Task: estimate the HSE06 result for the (001) surface of cadmium gallium tin oxide CdGa2SnO6 (space group C2/c) (8.3 Å thin film).
Answer: EA 4.78 eV

Q: What does rVV10 give for a Cd dopant on an In site in InGaSeTe (space group P6_3mc) (1 in every 8 substituted) (remark: doubtful: the moment doesn't fit the electron count, so bands are partly filled on this k-mesh)?
A: The total spin magnetic moment of the cell is 0.532 μB and the maximum atom-resolved spin moment is 0.025 μB.

Q: What does PBEsol give for a (010)-oriented slab of PdZn5 intermetallic (≈12 Å thick, Zn → Cd substitution at the outermost Zn sites)?
A: The workfunction is 4.06 eV.

Q: What does r2SCAN-L give for the (010) surface of Ca5As4P4 (space group C2/m) (18.1 Å thin film)?
A: The ionization potential (IP) is 3.65 eV.

Task: estimate the r2SCAN result for the lanthanum gallium silicide La8Ga2Si (space group P-1).
Answer: density of electronic states g(E) within roughly 0.4 eV on either side of the Fermi level 0.993 states/eV per atom

Task: estimate the WC result for the (100) surface of K2CaSn2S4 (space group C2/m) (13.0 Å film).
Answer: ionization potential (IP) 3.91 eV

Q: What does r2SCAN+SOC give for a Sc dopant on a Zr site in MgZr2 intermetallic (space group C2/m) (1 in every 24 substituted)?
A: The density of electronic states g(E) within roughly 0.4 eV on either side of the Fermi level is 0.728 states/eV per atom.

Q: What does TASK give for the (001) surface of rocksalt indium monoselenide (11.6 Å thin film)?
A: The density of electronic states g(E) within roughly 0.2 eV on either side of the Fermi level is 0.376 states/eV per atom.

Task: estimate the r2SCAN result for the (100) surface of NbNiSi (space group P4/nmm) (8.8 Å film).
Answer: density of electronic states g(E) within roughly 0.2 eV on either side of the Fermi level 0.878 states/eV per atom

Q: What does r2SCAN give for the (110) surface of fergusonite gadolinium niobate (9.6 Å thin film)?
A: The γ_surf is 1.20 J/m^2.

Q: What does PBEsol give for the (010) surface of CdHgS2 (space group Pmc21) (21.5 Å film)?
A: The calculated minimum direct band gap is 0.603 eV.

Q: What does SevenNet-l3i5 (machine-learned potential) give for the (0001) surface of Fe2Co3 intermetallic (space group R-3m) (8.1 Å thin film)?
A: The γ_surf is 2.45 J/m^2.

Q: What does PBEsol+SOC give for Ti2V3Mo2 intermetallic (space group C2/m)?
A: The calculated bandgap is 0.00 eV.

Task: estimate the r2SCAN result for the (0001) surface of hcp Co (space group P63/mmc) (6.0 Å film).
Answer: net magnetization 1.85 μ_B/atom

Task: estimate the HSE06 result for Zr6FeSn2 intermetallic (space group P-62m).
Answer: formation energy -0.30 eV atom⁻¹

Q: What does HSE06 give for a S dopant on a N site in lanthanum aluminum nitride La3AlN (space group R-3m) (1 in every 7 substituted)?
A: The substitution energy is -0.53 eV.